DFT-r2SCAN predicts that the mercury tungsten oxide Hg3WO5 (space group P3m1) has a magnetic moment per atom of 0.00 Bohr magnetons per atom.
DFT-r2SCAN predicts that the (031) intermetallic TiMnCo surface (space group Imma) has a surface energy of 2.42 J/m2.